DFT results

Task: estimate the r²SCAN result for the point defect As_Se (site 1 of 2) in Pt2SSe2Te (Pm) (1 in 8).
Answer: N(E) within ~0.4 eV of EF 0.242 states/eV per atom

Task: estimate the GGA-PBE result for the point defect H_i[0] in PdTeSe (P3m1) (27-atom cell).
Answer: N(E) within ~0.4 eV of EF 0.427 states/eV per atom